compound; symmetry; case; method; remark; overall reaction energy per atom removed [eV]
Al2O3 (bulk); R-3c; etch reaction 1/2 Al2O3(s) + 3 HCl(g) + PMe3(g) → AlCl3(PMe3)(g) + 1.5 H2O(g); rev-vdW-DF2//r2SCAN+rVV10; only r2SCAN+rVV10 has a lab check's verdict; -0.16
NiCl2 (bulk); R-3m; etch reaction NiCl2(s) + 2 PEt3(g) → NiCl2(PEt3)2(g); ωB97M-V//r2SCAN+rVV10; "only r2SCAN+rVV10 has a lab check's verdict; another spin state is close in energy"; -0.49
TiO2 (bulk); I41/amd; etch reaction TiO2(s) + 4 CH3OH(g) → Ti(OCH3)4(g) + 2 H2O(g); rev-vdW-DF2//r2SCAN+rVV10; only r2SCAN+rVV10 has a lab check's verdict; 0.61
bulk ScF3; Pm-3m; etch reaction ScF3(s) + 3 HI(g) → ScI3(g) + 3 HF(g); RPBE//r2SCAN+rVV10; only r2SCAN+rVV10 has a lab check's verdict; 3.25
CoCl2(10-14); -; reaction Co* + 2 Cl* + 2 Hacac(g) → Co vacancy + Co(acac)2(g) + 2 HCl(g) at a top Co atom (originally bonded to 5 Cl), periodic surface cell, 1.49 nm² in area; rev-vdW-DF2//r2SCAN+rVV10; "r2SCAN+rVV10 missed its lab check on which materials etch; another spin state is close in energy; its electronic state is in doubt"; 1.77
HfO2(-111) (monoclinic, chlorinated surface, 9.2 Cl/nm²); -; reaction Hf* + 4 Cl* + Hdmae(g) → Hf vacancy + HfCl3(dmae)(g) + HCl(g) (dmae = 2-dimethylaminoethoxide) at a top Hf atom (originally bonded to 4 O and 3 Cl), periodic surface cell, 1.31 nm² in area; r2SCAN+rVV10; "this method missed its lab check on which materials etch; includes the strain of a crowded layer; may include a rearrangement of the surface"; 0.95
HfF4(100); -; reaction Hf* + 4 F* + PEt3(g) → Hf vacancy + HfF4(PEt3)(g) at a top Hf atom (originally bonded to 6 F), periodic surface cell, 1.52 nm² in area; rev-vdW-DF2//r2SCAN+rVV10; not checked against measurements; 1.78
ZrF4 (bulk); C2/c; etch reaction ZrF4(s) + CO(g) → ZrF4(CO)(g); HSE06-D3(BJ)//r2SCAN+rVV10; only r2SCAN+rVV10 has a lab check's verdict; 1.99